Calculations on Rb2HfTe3O12 [R-3m] with DFT (r2SCAN) yield a shear modulus of 85 GPa and a Young's modulus (Y) of 207 GPa.
With r2SCAN+rVV10, we obtain for SiC(110) (F-43m)/InOF(101) a work of separation per unit area of 2.81 J/m^2, a shortest interfacial contact distance of 1.66 angstrom and an interface dipole potential of -0.432 eV.
Calculations on YGe(001)/Cu3TaSe4(110) with r2SCAN+rVV10 (remark: this method failed a lab check: work of separation) yield a work of separation per unit area of 1.25 J/m^2.
With HSE06+SOC, we obtain for a Zn0.1875Cd0.8125Se/Cd0.5Mg0.5S0.3125Se0.3125Te0.375 heterostructure, (001) orientation, at the in-plane lattice constant of InP a conduction-band offset (Cd0.5Mg0.5S0.3125Se0.3125Te0.375 minus Zn0.1875Cd0.8125Se) of 0.532 eV, a valence-band offset (Zn0.1875Cd0.8125Se minus Cd0.5Mg0.5S0.3125Se0.3125Te0.375) of -0.257 eV, a calculated Eg(Zn0.1875Cd0.8125Se) of 1.46 eV and a calculated Eg(Cd0.5Mg0.5S0.3125Se0.3125Te0.375) of 1.73 eV.
Calculations on P21/c Pb2O3(100) on P42/mnm SnO2(100) with r2SCAN+rVV10 yield a work of separation per unit area of 0.978 J/m^2, a shortest interfacial contact distance of 2.07 angstrom and an interface dipole potential of -1.87 eV.
Calculations on P63/mmc Zr(10-10) on Pbcn CaNb2O6(110) with r2SCAN+rVV10 (remark: this method failed a lab check: work of separation) yield a work of separation per unit area of 2.42 J/m^2.
Calculations on SrGaGe [P63/mmc] with DFT (r2SCAN) yield a shear modulus of 40 GPa and a Young's modulus (Y) of 95 GPa.
Calculations on RbLuO2(10-14)/BaZrO3(110) with r2SCAN+rVV10 with HSE06 band edges yield a valence-band offset (RbLuO2 minus BaZrO3) of 0.748 eV and a conduction-band offset (RbLuO2 minus BaZrO3) of 1.24 eV.